DFT results

Compound & Theory & Elastic constant C24 [GPa] & Elastic constant C25 [GPa] & Elastic constant C26 [GPa] & Elastic constant C34 [GPa] & Elastic constant C35 [GPa] & Elastic constant C36 [GPa] \\
\hline
antipovite (Cu5O2(PO4)2) & r²SCAN & -40.9 & -13.0 & -59.7 & -25.3 & -42.0 & -5.4 \\